DFT results

Task: estimate the PBEsol on HSE06 geometries result for a native oxygen interstitial paired with chlorine incorporated on the oxygen sublattice (O(i)–Cl(O)) in baddeleyite (zirconium dioxide) (charge -2, spin 1/2, on the O site with 3 Zr at a mean 2.09 Å, about C1 symmetry, nucleus: Zr with 6 O at 2.11 to 2.28 Å and 1 Cl at 2.48 Å, with the most spin) (remark: hardly checked against measurements for such a metal; much of the isotropic part may be the PAW potential's error; the isotropic part is numerically unsure by about 3 MHz; the orbital term is left out, and may be large; the isotropic part lacks core polarization).
Answer: a_iso(⁹¹Zr) 41.0 MHz